Simulation summary

| Formula | Space group | Theory | Remark | Result |
|---|---|---|---|---|
| Sm5Pt2Te2 | Cmcm | DFT-r2SCAN | 4f moments left out | net moment 0.00 μB per atom |
| Cs2PdBi2 | Cmcm | DFT-HSE06 | - | computed least direct gap 1.30 eV |
| Mg2Cd3Se5 | I-4m2 | r2SCAN+rVV10 | - | lattice thermal conductivity along a at 300 K by the Boltzmann equation in r2SCAN 5.23 W/(m K); lattice thermal conductivity along b at 300 K by the Boltzmann equation in r2SCAN 5.23 W/(m K); lattice thermal conductivity along c at 300 K by the Boltzmann equation in r2SCAN 3.85 W/(m K); free path beyond which half of the heat is carried at 300 K by the Boltzmann equation in r2SCAN 74.4 nm; mean lattice thermal conductivity with one isotope of each element at 300 K by the Boltzmann equation in r2SCAN 4.88 W/(m K); share of the heat-carrying phonons' scattering that is by four-phonon collisions at 300 K by the Boltzmann equation in r2SCAN 23.7 % |
| ZrCoP | #62 | DFT-r2SCAN | - | width of the hyperbolic range of photon energy 0.00 eV; chroma C* 2; lightness L* 76.1; redness a* 2; yellowness b* 2; share of sunlight that a flat surface absorbs 46 % |